Calculated properties

1. La6AlTe2 (P-62m): HSE06 hybrid DFT D(E) averaged from about 0.2 eV below to about 0.2 eV above E$_{F}$ 1.080 states/eV per atom